DFT results

We ran ωB97X-D3(BJ) on the transition structure for the gas-phase addition of HfCl4 to the OSiH2OSiH2 ring to form Hf(OSiH2OSiH2Cl)Cl3 (singlet path; second reactant: a molecular model of a siloxane ring of two Si; surface modeled: silica) and found that its imag. freq. (abs. value) is 153 cm^-1 and its total Hirshfeld charge of the reactant 1 fragment is 0.02 e.
We ran scalar-relativistic PBE0 on a pair of neutral Xe and Bi atoms in vacuum (lowest electronic state found, relative to the separate atoms) (remark: not checked against measurements) and found that its V(r = 0.4 Å) is 9430.1 eV, its V(r = 0.45 Å) is 6650.4 eV, its V(r = 0.5 Å) is 4852.1 eV, its V(r = 0.6 Å) is 2723.7 eV, its V(r = 0.7 Å) is 1598.2 eV and its V(r = 0.8 Å) is 989.1 eV.
We ran ωB97M-V//PBE0-D3(BJ) on the gas-phase reaction SbH2(NEt2) → SbH3 + EtN=CHMe (remark: not checked against measurements) and found that its enthalpy of activation, ΔH‡, at T = 298 K for one step is 260.9 kJ/mol, its one-step activation free energy at 298 K and 1 bar is 262 kJ/mol, its one-step activation free energy at 500 K and 1 bar is 262 kJ/mol and its one-step activation free energy at 700 K and 1 bar is 261 kJ/mol.
We ran RPBE on rescaled rev-vdW-DF2 geometries on Ni in place of one Al atom in the top plane of the Al/Rh-terminated RhAl(110) surface (remark: the same calculation in rev-vdW-DF2 missed its lab check on pure metals) and found that its Ni-for-Al replacement energy (reference states: ferromagnetic solid for Ni, elemental solid for Al) is 2.11 eV and its ΔE_seg (this site minus the equivalent site at 4.3 Å depth) is 0.01 eV.
When germanium (space group Fd-3m) substitutionally doped with silicon to 8.1×10²⁰ atoms/cm³ (1.85 atomic percent) (periodic array of neutral dopants, at the undoped r2SCAN lattice, no spin-orbit coupling, conduction band edge taken at L) is calculated with HSE06 on r²SCAN geometries (remark: not checked against measurements; the band edge that is followed isn't the host's outermost in this method), the theoretical undoped host band gap is 0.752 eV.
We ran transition-state theory on RPBE//r²SCAN+rVV10 on the reaction Si2H6(g) → SiH3* + SiH3* (dissociative adsorption) at the two atoms of one dimer (bare Si and bare Si) on Si(001)-(2×1):H surface, apart from the reacting sites (2.36 nm² cell) (remark: r2SCAN+rVV10 missed its lab check on barriers) and found that its decadic logarithm of the rate per available site in 1/s, from the gas phase over the barrier, at 1 Torr and 400 °C is -2.9, its decadic logarithm of the rate per available site in 1/s, from the gas phase over the barrier, at 1 Torr and 600 °C is -1.7, its decadic logarithm of the rate per available site in 1/s, from the gas phase over the barrier, at 1 Torr and 800 °C is -0.8 and its decadic logarithm of the rate per available site in 1/s, from the gas phase over the barrier, at 1 Torr and 1000 °C is -0.2.
When the gas-phase dissociation Si(nPr)Cl3⁺ → Si(nPr)Cl2 + Cl⁺ is calculated with ωB97M-V//ωB97X-D3(BJ) (remark: not checked against measurements), the reaction energy for dissociation at 0 K is 7.82 eV.
We ran r²SCAN+rVV10 on the reaction Ti-O + H2O → Ti-OH + H-O of one molecule with one Ti-O bond in SrTiO3 in the amorphous state (at one 1.8 Å bond picked for a low transition state, with the attacked Ti bonded to 5 O, and the leaving O to 1 Ti and 3 Sr at angles of 100°, 100° and 106° to the bond, with the molecule beside it, before it reacts) (remark: a learned potential made the glass; other bonds change too) and found that its net atomic charge on the attacked Ti (Bader) is 2.23 e, its Bader effective charge of the departing O atom is -1.29 e, its QTAIM charge of the molecule's O atom is -1.38 e and its transferred-H Bader charge is 0.64 e.
We ran RPBE on interstitial H diffusion in fluorite-type CoSi2 (space group #225) (path: the lowest for long-range travel) (remark: not checked against measurements) and found that its migration barrier is 0.21 eV, its ΔV_m (> 0 if the migration barrier rises under compression) is 1.3 Å^3, its biaxial strain sensitivity of the activation energy for migration, (001) plane, tension positive, signed minimum over orientations is -75 meV/%, its dE_m/dε for in-plane biaxial strain, (001) plane (ε > 0 in tension, max. over orientations) is 118 meV/%, its minimum strain derivative of the migration barrier over orientations, uniaxial stress along [100] (tensile strain positive) is -82 meV/% and its highest change in migration barrier per unit tensile strain over all orientations, uniaxial stress along [100] is 36 meV/%.
We ran PBE0-D3(BJ)//ωB97X-D3(BJ) on the gas-phase dissociative electron attachment e⁻ + EtCOMe → CH3CH2C(O)CH2 + H⁻ (parent molecule: 2-butanone) (remark: not checked against measurements) and found that its 0 K thermochemical threshold energy is 3.35 eV.
When the reaction SiH3N(CH3)2* → N(CH3)2* + SiH3* on Ni-terminated δ-Ni2Si(100) (axes b < a < c) is calculated with harmonic transition-state theory on rev-vdW-DF2 (remark: this method missed its lab check on barriers; it probably has a faster way to split), the log10 k_f(200 °C) in s⁻¹ is 3.4, the log10 k_f(300 °C) in s⁻¹ is 5.1, the log10 k_f(400 °C) in s⁻¹ is 6.3, the common logarithm of the rate constant of the back reaction in s⁻¹ per site, at 300 °C and unit coverages is 2.7 and the log10 of the probability of reaction per surface impingement from the gas at 300 °C is 0.0.
We ran HSEsol on the vacancy-H pair (V_{Al}–H_{i}) in α-Al2O3 (space group #167) (in its lowest form at each charge) (remark: the supercell may bias an open shell's anisotropy; not checked against measurements) and found that its rate of change of the formation energy with equibiaxial tensile strain in (001), charge -1, Fermi level at the top of the valence band is -123 meV/%, its dE_f/dε for uniaxial stress ∥ [100] (ε > 0 in tension, q = -1, E_F = E_VBM, min. over orientations) is -51 meV/% and its formation energy change per unit tensile strain under [100] uniaxial stress, highest value over orientations, q = -1, E_F at the valence band maximum is -29 meV/%.
We ran r²SCAN on r²SCAN+rVV10 geometries on a surface O atom (bonded to 3 Y, and to Mo of the adsorbate; 0.1 Å below the adsorbate-free surface's top heavy atom; one of 2 alike) beside reacted MoO2Cl2 (split into ClMoO2 (on O and Y) and Cl (on Y)) on bare bixbyite Y2O3(111) (coverage 0.52 per nm²) (remark: other products may be lower) and found that its net Bader charge of the oxygen atom in the ground state is -1.33 e, its Bader charge on core-ionised O, counting the hole's positive charge is -0.83 e and its range of initial-state O 1s core-level shifts among like atoms (max − min) is 0.21 eV.
When ZrO2:Al (Pca2₁, Al on 12.5% of cation sites, 3.12% of O sites vacant for charge balance), dopants filling adjacent (010) cation planes in turn (stress-free, Zr28Al4O62 cell, single domain, axis 1 the long one and 3 along the polarization as counted from fluorite) is calculated with HSE06 (remark: not checked against measurements; the polar phase is strongly distorted), the 33 component of the piezoelectric stress tensor e is -0.50 C/m2, the 31 component of the piezoelectric stress tensor e is -0.32 C/m2, the 32 component of the piezoelectric stress tensor e is -0.73 C/m2, the 15 component of the piezoelectric stress tensor e is -0.18 C/m2 and the 24 component of the piezoelectric stress tensor e is 0.98 C/m2.
When t-HfO2 (P42/nmc) (clamped to the polar phase's (001) plane at -2% biaxial strain, in its own lowest orientation) is calculated with LDA (remark: not checked against measurements), the mean electronic dielectric constant is 5.23.
When the band of the S-C stretch of CH2 bonded to C and S (mixed with the skeletal bend at Mo bonded to 10 Mo and S; one mode per cell) at the reacting site after the step EtSH → SEt* + H* (EtSH dissociates at a bond to H) on bare Mo(110) (1.1 nm² cell) is calculated with PBEsol (remark: such values missed their lab check in r2SCAN+rVV10; the product may have lower forms), the harmonic frequency ω is 609 cm^-1.
We ran optB88-vdW//r²SCAN+rVV10 on the reaction [C6H5N]H* + HfCp(NMe2)3 → [C6H5N]Hf(C5H5)(NMe2)2* + HNMe2 (HfCp(NMe2)3 = (cyclopentadienyl)tris(dimethylamido)hafnium) at a full inhibitor layer of aniline (bound by aniline → C6H6N* + ½ H2; 1.9 per nm²) on bare Ru(0001) slab (1.57 nm² cell) (remark: not checked against measurements) and found that its TS energy relative to separated reactants is -0.36 eV, its activation barrier from the adsorbed state is 0.87 eV, its ΔE_r for forming the adsorbed products from the non-interacting reactants is -0.91 eV and its energy of the separated products relative to the separated reactants is -0.77 eV.
When substitutional Ru on the Zr site in amorphous Ni50Zr50 (mean over sites) is calculated with PBEsol on r²SCAN geometries (remark: not checked against measurements; a learned potential made the glass; only 2 sites gave a value), the substitutional energy with respect to bulk ruthenium and bulk zirconium is 0.13 eV.
When an In atom (neighbours O at 2.06, 2.12, 2.15, 2.17, 2.17 and 2.27 Å; nearest metal In at 3.11 Å; 3.91 Å from the defect) at an O vacancy (charge +1; the missing O was bonded to 1 In and 3 Zn; nearest metals Zn at 1.8 Å, In at 2.0 Å, Zn at 2.5 Å, Zn at 2.8 Å and Zn at 3.7 Å) in a-InGaZnO (In:Ga:Zn = 5:1:6) is calculated with r²SCAN (remark: not checked against measurements; a learned potential made the glass; it may ionize in a larger cell; this method's Ga and In couplings were 30 to 70% too small in two measured radicals; the isotropic part lacks core polarization; this form is never the stable one in HSE06), the isotropic part of the ¹¹⁵In hyperfine tensor is 41.9 MHz, the smallest-magnitude eigenvalue of the In-115 hyperfine matrix is 39.9 MHz, the middle eigenvalue of the In-115 hyperfine matrix (ordered by magnitude) is 40.5 MHz and the ¹¹⁵In A-tensor principal value (largest by absolute value) is 45.3 MHz.
When Sn_Ga with added F near the a-Al2O3/a-InGaZnO4 interface (6.9 Å into the amorphous InGaZnO4 from interface 1) is calculated with r²SCAN (remark: one site in one model; includes a wider rearrangement of the stack; not checked against measurements), the binding energy versus interstitial F 6.3 Å into amorphous InGaZnO4, positive if bound, p-type limit with E_F at the a-InGaZnO4 VBM is -0.64 eV, the E_b(F) referenced to F interstitial 6.3 Å inside a-InGaZnO4, bound > 0, E_F = midgap of a-InGaZnO4 is 0.14 eV and the binding energy versus interstitial F 6.3 Å into amorphous InGaZnO4, positive if bound, n-type limit with E_F at the a-InGaZnO4 CBM is 0.14 eV.
When the gas-phase dissociative electron attachment e⁻ + HCOOMe → CH2OCHO + H⁻ (parent molecule: methyl formate) is calculated with r²SCAN-D4//ωB97X-D3(BJ) (remark: not checked against measurements), the 0 K thermochemical threshold energy is 3.30 eV.
When an O atom (bonded to 2 In and 2 Zn; 3.93 Å from the defect) at interstitial H (charge +1; as a hydroxyl; nearest metals Zn at 2.4 Å, In at 2.5 Å, Zn at 2.8 Å, Zn at 2.9 Å and Ga at 3.2 Å) in low-density amorphous InGaZnO4 (4.75 g/cm³) is calculated with HSE06 on r²SCAN geometries (remark: such values missed their lab check; a learned potential made the glass; includes a lasting rearrangement of the glass), the ¹⁷O quadrupolar coupling constant C_Q is -2.33 MHz.
We ran r²SCAN+rVV10 on the ligand transfer F* + GeCl4 → Cl* + GeFCl3, which hands Cl to a top Hf atom (originally bonded to 6 F) on (100)-oriented HfF4 surface (1.52 nm² cell) and found that its Cl-Hf separation at the saddle point (bond formed in the reaction) is 2.54 Å, its Ge-F separation at the saddle point (bond formed in the reaction) is 2.08 Å, its germanium-chlorine distance in the transition-state geometry, for the bond that breaks is 2.44 Å, its fluorine-hafnium distance in the transition-state geometry, for the bond that breaks is 2.04 Å and its lower bound for the TS imaginary mode (magnitude) is 61 cm^-1.
When a cell of 16 MgO formula units in the NaCl structure with 4 Be substituting for Mg (one quasi-random cell, (111) film clamped to the lattice of NbN, space group P1, pseudocubic axes a ≤ b ≤ c, single domain at 0 K and fixed strain) is calculated with r²SCAN+rVV10 with PBEsol's Born charges and ε∞ (remark: this method missed its lab check; the rock-salt cell is probably only metastable; the rock-salt cell is far from its ideal form; for one orientation of the dopants; r2SCAN+rVV10 misses the rise in permittivity seen in real (Be,Mg)O films), the lowest principal static dielectric constant is 6.11, the intermediate principal static relative permittivity is 8.24 and the largest principal static dielectric constant is 18.0.
When the reaction NiCp(NO)* → Ni(cyclo[CCHCHCHCH])(NO)* + H* on Al/Ni-terminated NiAl(110) is calculated with RPBE//rev-vdW-DF2 (remark: this method puts whole depositions too far uphill), the energy change of the surface reaction, each species adsorbed on its own is 0.89 eV.
We ran r²SCAN ΔSCF on HSE06 geometries on a Si atom (bonded to 1 O at 1.64 Å and 3 Si at 2.35 to 2.39 Å; 0.6 Å into the Si from the Si/SiO2 interface at the channel's upper face) in a stack of Al-incorporated HfO2/SiO2 on Si(001) (remark: atoms' shifts narrowly missed their lab check; one small model of the interface; the frozen core made Si's shifts 12% too large in test molecules) and found that its Si 2p core-level shift with respect to the mean binding energy in the silicon interior is 0.97 eV.
We ran PBE0-D3(BJ)/SMD//B3LYP-D4 on the reaction of Hf(OH)3(OHfF(OH)2) with H2O in water to yield HfF(OH)3 and Hf(OH)4 (undissociated molecules at 1 mol/L in pure water, no explicit solvent) (remark: checked against only a few measurements) and found that its reaction Gibbs energy Δ_rG at 25 °C is 5.6 kJ/mol.
When a near-interface dangling-bond defect on a Si atom bonded to three C atoms, in SiO2 on the polar (0001)/(000-1) surfaces of 4H-SiC (0.8 Å into the 4H-SiC from interface 1, the Si face, (0001), of 4H-SiC against SiO2, total charge 0, reaction: Si-H + NH3 → Si-NH2 + H2) is calculated with r²SCAN + harmonic transition-state theory (remark: one path at one site in one model; the bonds that change differ from those named; a higher saddle may be missing; only H's modes are counted, with one too many at the saddle; no tunnelling; not checked against measurements), the hydrogen/deuterium rate ratio of the forward reaction at 125 °C is 0.9, the hydrogen/deuterium rate ratio of the forward reaction at 400 °C is 1.0, the k_H/k_D for the reverse reaction at 125 °C is 0.3 and the k_H/k_D for the reverse reaction at 400 °C is 0.7.
When the dissociation of adsorbed CH3CH2CH2 into adsorbed CH3CHCH2 and H on Cu(111) is calculated with harmonic transition-state theory on r²SCAN+rVV10//rev-vdW-DF2 (remark: the same calculation in rev-vdW-DF2 missed its lab check on barriers), the log10 k_f(200 °C) in s⁻¹ is 7.8, the log10 k_f(300 °C) in s⁻¹ is 8.6, the log10 k_f(400 °C) in s⁻¹ is 9.2 and the common logarithm of the rate constant of the back reaction in s⁻¹ per site, at 300 °C and unit coverages is 7.2.
We ran HSE06 on r²SCAN geometries on a Ga atom (neighbours O at 1.84, 1.85 and 1.87 Å; nearest metal Ga at 2.73 Å; 1.8 Å from the defect) with the most spin in its sphere at an O vacancy holding one H (charge 0; as H on metal; the missing O was bonded to 3 Ga; nearest metals Ga at 1.7 Å, Ga at 1.8 Å, Ga at 1.9 Å, Ga at 3.3 Å and Ga at 3.3 Å) in amorphous Ga2O3 (remark: a learned potential made the glass; this form is never the stable one in HSE06) and found that its s-projected atomic spin population (PAW sphere) is 0.147 electrons, its l = 1 projected spin population in the atom's PAW augmentation sphere is 0.125 electrons and its n_d↑ − n_d↓ in the atom's PAW sphere is 0.009 electrons.
We ran LAK on r²SCAN geometries on InGaZnO4 (R3m) with Ti on 6.25% of the Ga sites (7.7×10²⁰ cm⁻³) (crystal with Ga and Zn in separate layers, periodic array of neutral dopants, at the undoped r2SCAN lattice, no spin-orbit coupling) (remark: not checked against measurements) and found that its mean E − E_VBM of the Ti d level in the CB is 3.62 eV, its offset from the valence band maximum to the low-energy edge of the titanium d resonance in the conduction band is 3.39 eV, its E_top − E_VBM for the Ti d level in the conduction band is 3.99 eV, its Ti d-level occupancy (level in the CB) is 0.0 % and its fraction of the conduction-band Ti d level localized on Ti is 73 %.
When the reaction CCN* → CN* + C* on Al/Sc-terminated Al3Sc(111) is calculated with harmonic transition-state theory on RPBE//rev-vdW-DF2, the log10 k_f(200 °C) in s⁻¹ is -4.5, the log10 k_f(300 °C) in s⁻¹ is -1.4 and the log10 k_f(400 °C) in s⁻¹ is 0.8.